RPA@r²SCAN predicts that orthorhombic CoZnTi₄N₂ in Amm2 (remark: doubtful: the cell and its end members may not have kept one structure) has a formation energy referenced to the Cmcm phases of Ti₂ZnN and Ti₂CoN of -16.32 meV/atom.